Al2AsP (space group P-4m2) by GGA-PBEsol → ΔH_mix relative to AlAs (F-43m) and AlP (F-43m) 6.471 meV atom⁻¹